Calculated properties

Formula, Space group, Case, Functional, Remark, Residual resistivity of one spin channel alone (spin parallel to the starting moments) [μΩ cm], Residual resistivity of one spin channel alone (spin antiparallel to the starting moments) [μΩ cm]
TiSi2 (titanium silicide), Fddd, "chromium atoms randomly occupying titanium lattice sites, 11.9 per 100 lattice sites, or 36% of the Ti sites, begun with parallel moments, atoms at rest, averaged over directions", LDA + Kubo-Greenwood on PBEsol geometries, -, 300, 300
TiSi (titanium silicide), Pnma, "titanium atoms randomly occupying silicon lattice sites, 3.1 per 100 lattice sites, or 6% of the Si sites, begun with parallel moments, atoms at rest, averaged over directions", r2SCAN + Kubo-Greenwood on PBEsol geometries, "may be somewhat high, as the method gives the perfect crystal a resistivity too; the host has few or slow carriers, so it may be off severalfold; this functional tends to overestimate metals' moments; relaxed without spin", 270, 320